Simulation summary

Calculations on N on the O sublattice at the 180° domain boundary on (010) in polar orthorhombic ZrO2 (Pca2_1, No. 29) (tetragonal mode in phase across the wall, in-register polar layers, -1 charge state, defect position (0.25, 0.75, 0.25) in nonpolar parent cell units, O site of coordination number 3, one defect every 54 Å² of wall, non-crossing wall motion (O within its cation tetrahedron)) with LDA on r²SCAN+rVV10 geometries (remark: not checked against measurements; may be far too low, as this method favours a form midway through the step) yield a total barrier to moving the same area of domain wall with no defect present of 0.174 eV.
Calculations on V_O at the 180° (010) DW in polar o-phase Hf0.5Zr0.5O2 (Pca2_1) (with the tetragonal pattern kept and the polar layers in register, cations ordered in planes that alternate along c, at -1% biaxial strain across the polar axis, charge 0, defect at (0.25, 0.75, 0.25) of the non-polar parent's cell, 3-fold O site, one defect per 53 Å² of wall, wall moving with oxygen staying in its cation tetrahedron) with r²SCAN+rVV10 (remark: not checked against measurements) yield a total barrier to moving the same area of domain wall with no defect present of 0.097 eV.
With r²SCAN on r²SCAN+rVV10 geometries, we obtain for Al on the Zr sublattice at the 180° domain boundary on (100) in polar orthorhombic ZrO2 (Pca2_1, No. 29) (defect at (0, 0, 0) of the nonpolar prototype cell, charge state -1, one per 51 Å² of a wall that preserves the tetragonal pattern and polar-layer registry and moves with each O staying in its cation tetrahedron) (remark: not checked against measurements; depends on the cell's width) a total barrier to moving the same area of domain wall with no defect present of 0.182 eV.